Compound	Case	Functional	Remark	Result
the reaction Ir(MeCp)(chd)* → Ir(MeCp)* + chd* on Ir(211) precovered with 7.7 NH per nm²	1.82 nm² cell, chd: 1,3-cyclohexadiene	harmonic transition-state theory on r2SCAN+rVV10//rev-vdW-DF2	the same calculation in rev-vdW-DF2 missed its lab check on clean surfaces' barriers; an adsorbate's ring lies on the surface, and has nearly left its metal; the barrier may be far too high, as the path may not begin at the reactant's lowest pose; a lower path may have been missed; DFT didn't follow the whole path; may be too fast, as any rise to the separated fragments isn't counted	log10 of the rate constant of the forward reaction in s⁻¹ at 200 °C -8.0; log10 of the rate constant of the forward reaction in s⁻¹ at 300 °C -4.1; log10 of the rate constant of the forward reaction in s⁻¹ at 400 °C -1.4
elementary step Ru(acac)3* → Ru(acac)2* + acac* on Ru(0001) with 5.0 CH₃ nm⁻² preadsorbed	1.59 nm² cell, acac: acetylacetonate	harmonic transition-state theory on optB88-vdW//rev-vdW-DF2	the same calculation in rev-vdW-DF2 missed its lab check on clean surfaces' barriers; the barrier may be too high, as the path starts above the reactants' lowest state; a lower path may have been missed; may be too fast, as any rise to the separated fragments isn't counted	log10 of the rate constant of the forward reaction in s⁻¹ at 200 °C -4.4; log10 of the rate constant of the forward reaction in s⁻¹ at 300 °C -1.0; log10 of the rate constant of the forward reaction in s⁻¹ at 400 °C 1.4; base-10 logarithm of the reaction probability per incident gas molecule at 300 °C, if not blocked by the layer -10.6
the reaction CH3CH2OH* → CH3CHOH* + H* on Mo(110) precovered with 2.7 CH2CHCH2 per nm²	1.12 nm² cell	harmonic transition-state theory on rev-vdW-DF2	this method missed its lab check on clean surfaces' barriers	log10 of the rate constant of the forward reaction in s⁻¹ at 200 °C 7.1; log10 of the rate constant of the forward reaction in s⁻¹ at 300 °C 8.1; log10 of the rate constant of the forward reaction in s⁻¹ at 400 °C 8.8; common logarithm of the rate constant of the back reaction in s⁻¹ per site, at 300 °C and unit coverages 4.6
the reaction CH3C(O)2CHC(CH2)O* → CH3C(O)2CHC(CH)O* + H* on Rh(100)	-	harmonic transition-state theory on rev-vdW-DF2	this method missed its lab check on barriers	log10 of the rate constant of the forward reaction in s⁻¹ at 200 °C 6.1; log10 of the rate constant of the forward reaction in s⁻¹ at 300 °C 7.3; log10 of the rate constant of the forward reaction in s⁻¹ at 400 °C 8.2; common logarithm of the rate constant of the back reaction in s⁻¹ per site, at 300 °C and unit coverages 8.2